DFT results

Ga4TeS3 (Pm), +1.12% shear strain between [100] and [010]; LC-ωPBE; calculated band gap: 6.63 eV
VTi2HfO8 (C222, #21), +0.8% equibiaxial strain in (100); HSE06 hybrid DFT; calculated band gap: 2.50 eV
SnLi2S2Se (Cmc2_1, #36); HSE06 hybrid DFT; calculated band gap: 3.17 eV
MnNF (Pmn2_1, #31); HSE06 hybrid DFT; calculated band gap: 1.31 eV
Mn2Se3 (R-3, #148); PBEsol+DMFT; calculated band gap: 0.00 eV
TiCoNi (I4mm), at 7.5 GPa; DFT (PBEsol); calculated band gap: 0.00 eV
SnAlCu6 (P-6m2, #187), in the Cu6InSn lattice; HISS; calculated band gap: 0.00 eV
MgSiAsP (P1, #1), 58% unlike-species pairs, P1 ordering; r2SCAN meta-GGA; calculated band gap: 1.51 eV